First-principles data

RPBE predicts that Te at the Σ9 (221)[1-10] symmetric tilt grain boundary in fcc Cu (one solute atom per 0.77 nm²) (remark: the same calculation in r2SCAN missed its lab check) has a min E<sub>seg</sub> vs. substitutional solute in bulk Cu (E<sub>seg</sub> < 0: segregation favored) of -0.44 eV.